When lanthanum yttrium oxide (La5Y11O24) in P1 is calculated with r2SCAN, the O 2p orbital occupancy per atom is 4.9 and the VBM-referenced center of mass of the occupied O 2p partial DOS is -1.38 eV.
When Sc4Ga5Al in P4/m is calculated with r2SCAN, the Al 3p orbital occupancy per atom is 2.3 and the EF-referenced center of mass of the occupied Al 3p partial DOS is -3.13 eV.
We ran r2SCAN+rVV10 on lanthanum yttrium silver antimonide (LaYAg2Sb4) in P4mm and found that its La 5d orbital occupancy per atom is 2.3, its EF-referenced center of mass of the occupied La 5d partial DOS is -2.49 eV, its La 4f orbital occupancy per atom is 0.2, its EF-referenced center of mass of the occupied La 4f partial DOS is -1.37 eV, its Y 4d orbital occupancy per atom is 2.2 and its EF-referenced center of mass of the occupied Y 4d partial DOS is -2.52 eV.
We ran r2SCAN+rVV10 on strontium indium tin selenide (Sr2InSnSe5) in Cmc21 and found that its Se 4p orbital occupancy per atom is 4.9 and its EF-referenced center of mass of the occupied Se 4p partial DOS is -2.68 eV.
When FePd8Au2 intermetallic in C2/m is calculated with r2SCAN, the Fe 3d orbital occupancy per atom is 6.3, the EF-referenced center of mass of the occupied Fe 3d partial DOS is -4.16 eV, the Pd 4d orbital occupancy per atom is 9.3, the EF-referenced center of mass of the occupied Pd 4d partial DOS is -2.53 eV, the Au 5d orbital occupancy per atom is 9.7 and the EF-referenced center of mass of the occupied Au 5d partial DOS is -4.09 eV.
We ran r2SCAN+rVV10 on C17H17N3O4 in P1 and found that its N 2p orbital occupancy per atom is 3.5 and its VBM-referenced center of mass of the occupied N 2p partial DOS is -6.25 eV.
We ran r2SCAN+rVV10 on potassium praseodymium holmium sulfide (K3Pr2HoS6) in C2/m and found that its K 3p orbital occupancy per atom is 6.0, its VBM-referenced center of mass of the occupied K 3p partial DOS is -12.61 eV, its Pr 5d orbital occupancy per atom is 1.8, its Ho 5d orbital occupancy per atom is 1.8, its S 3p orbital occupancy per atom is 4.9 and its VBM-referenced center of mass of the occupied S 3p partial DOS is -1.29 eV.
We ran r2SCAN+rVV10 on C13H11CdNO7 in P-1 and found that its N 2p orbital occupancy per atom is 3.2, its VBM-referenced center of mass of the occupied N 2p partial DOS is -6.93 eV, its H 1s orbital occupancy per atom is 0.6, its VBM-referenced center of mass of the occupied H 1s partial DOS is -6.42 eV, its Cd 4d orbital occupancy per atom is 10 and its VBM-referenced center of mass of the occupied Cd 4d partial DOS is -6.28 eV.